DFT results

- Pd3Ti2Ta2O12 in C2/m: r2SCAN+U mass loss as O2 in the first decomposition step 5.0 %
- W2Bi4TeO15 in #1: r2SCAN+U mass loss as O2 in the first decomposition step 0.5 %
- WFe7Sr8O24 in #221: r2SCAN+U mass loss as O2 in the first decomposition step 1.2 %